α-cristobalite SiO2(101) at a hydroxyl coverage of 4.9 nm⁻² (one OH per silanol Si), reaction O-GeCl3* + H2O → O-GeCl2(OH)* + HCl (co-reactant's ligand exchange; following O-H* + GeCl4 → O-GeCl3* + HCl; the grafted Ge is bonded to one O of the surface), simulation cell of area 1.63 nm² by r²SCAN+rVV10 (remark: this method missed its lab check on barriers) → activation energy from the adsorbed state 0.76 eV, energy of the transition state with respect to the infinitely separated reactants 0.02 eV, reverse activation energy relative to the adsorbed products 0.46 eV